Within PET-OMat-S (machine-learned potential), Ba3Ga2Ge2 (Immm) is found to have an atomic volume of 32.0 A^3/atom.